compound; space group; case; measured; functional; remark; calculated E_gap [eV]
trigonal ordered Hf0.5Zr0.5S2; P-3m1; -; -; r²SCAN+D3(BJ); -; 1.20
triclinic LaSeO3F; P-1; -; -; HSE06 hybrid DFT; -; 5.69
B1 indium monoarsenide; -; (001) biaxial strain, ε = +2%; unstrained InAs (sphalerite, F-43m): band gap = 0.36 eV (at Γ); HISS; -; 0.00
orthorhombic In3Al2P3As2; Imm2; same cell size and shape as In3Ga2P3As2; -; DFT (PBEsol); -; 0.96
cubic MgZrPdAg; F-43m; -; -; HISS+SOC; -; 0.00
CaBi2O4; R-3m; -; -; HSE06 hybrid DFT; -; 3.20
monoclinic Sb2SO6; C2/c; (010) biaxial strain, ε = -2.25%; -; HSE06 hybrid DFT; -; 4.29
rhombohedral LaAuGa2; R-3m; -; -; HSE03; -; 0.00
Cd3ZnSe4; R3m; at 4 GPa; -; HSE06 hybrid DFT; -; 1.71
rhombohedral Mg2Cu3S4Te; R3m; uniaxial strain ε = -1.5% along [0001]; -; r2SCAN meta-GGA; -; 0.00
triclinic NbSe2IBr; P-1; -; -; DD-PBE0; -; 1.90
tetragonal In2GaAlSb4; P-4m2; -; -; HSE06 hybrid DFT; -; 0.77
monoclinic aurous iodide; C2/m; -; -; rVV10; -; 1.03
rhombohedral ZnAlSbTe; R3m; uniaxial strain ε = +1% along [1-100]; -; LAK; -; 1.79
RhAl3; Cmcm; -; -; HSE06 hybrid DFT; -; 0.00
rhombohedral Zr2AuAl3; R-3m; -; -; HSE06 hybrid DFT; -; 0.00
rhombohedral calcium metagermanate; R-3; -; -; PBE0; -; 6.57
trigonal Ga2BP3; P3m1; uniaxial strain ε = -1.2% along [0001]; -; HSE06 hybrid DFT; -; 1.65
Nb3In; Pm-3n; -; band gap = 0 eV (a metal, no gap); HISS; -; 0.00
monoclinic In5P2As2Sb; Cm; uniaxial strain ε = +0.8% along [100]; -; HSE06 hybrid DFT; -; 0.40
tetragonal Cd2SnGeAs4; I-4; -; -; r2SCAN meta-GGA; doubtful: the gap is so narrow that the bands may be crossed or inverted; 0.02
trigonal MgZn2S2Te; P3m1; -; -; HISS; -; 1.84
orthorhombic Bi2TeO6; Ccce; same cell size and shape as Bi2SeO6; -; DD-RSH-CAM+SOC; -; 2.99
FeIr7; Fm-3m; at 15 GPa; -; HISS; not the ground state; 0.00